Simulation summary

| Crystal | Space group | System | Functional | Remark | Bulk elastic modulus [GPa] | expt. |
|---|---|---|---|---|---|---|
| Al2 Cu2 Ga1 | P3m1, no. 156 | - | PET-OMat-S (machine-learned potential) | - | 93 | - |
| S1 Se1 Te1 Zn3 | P3m1, no. 156 | - | Stillinger-Weber (force field) | - | 91 | - |
| SnBrI | P3m1 | - | rev-vdW-DF2 | - | 15 | - |
| ordered TiNI₀.₅Br₀.₅ | Pmm2, no. 25 | - | LDA | - | 62 | - |
| VWN | P4/nmm | - | PET-OMAD-S (machine-learned potential) | - | 303 | - |
| Ga1 O4 P1 | I4̄, no. 82 | - | PBEsol | - | 25 | - |
| Ag1 Cl2 Na1 | P3m1, no. 156 | - | PET-OMAD-S (machine-learned potential) | - | 34 | - |
| P2O3 | Fd-3m | - | rev-vdW-DF2 | - | 8 | - |
| ordered Ta₀.₅Nb₀.₅C | C2/m, no. 12 | ordered C2/m structure | PBEsol | - | 333 | - |
| bcc Fe | Im-3m | - | PBEsol | - | 219 | bulk modulus = 160 GPa (approximate) |
| ordered Sc₀.₇₅Al₀.₂₅N | P4/mmm, no. 123 | - | r2SCAN | - | 218 | - |
| fcc Ni | - | - | RPBE | - | 183 | bulk modulus = 186 GPa (300 K) |
| Hg2Zn4Se3Te3 | P3m1 | - | Stillinger-Weber (force field) | - | 59 | - |
| CuAu-ordered GaP₀.₅As₀.₅ | - | - | LDA | - | 84 | - |
| ordered ScTa₀.₅Nb₀.₅O₄ | C2, no. 5 | - | SevenNet-l3i5 (machine-learned potential) | - | 141 | - |
| C15 NaPt₂ | - | - | AM05 | - | 140 | - |
| ordered Mg₀.₅Cd₀.₂₅Zn₀.₂₅Se | Pm, no. 6 | - | PET-MAD-S 1.6 (machine-learned potential) | - | 51 | - |
| Pb3CGe2 | I-4m2 | - | PET-OMAD-S (machine-learned potential) | - | 48 | - |
| Ag12 Sb1 Sn3 | Pmm2, no. 25 | - | PET-OMat-S (machine-learned potential) | - | 74 | - |
| B1 GaN | - | - | LDA | - | 270 | bulk modulus = 208 GPa (NaCl type, high-pressure phase, equation-of-state fit, high-pressure X-ray diffraction) |
| Ag1 Co2 Cu1 | R3m, no. 160 | - | SevenNet-0 (machine-learned potential) | - | 120 | - |
| Ni3 Pd1 Si4 | Pm, no. 6 | - | GFN1-xTB (tight binding) | doubtful: it relaxed to a cell whose proportions differ from the given one's by over 8% | 101 | - |
| Sb4 Si3 | P6₃, no. 173 | - | SevenNet-0 (machine-learned potential) | - | 34 | - |
| Ga2AlN2Sb | P3m1 | - | MACE-MPA-0 (machine-learned potential) | - | 66 | - |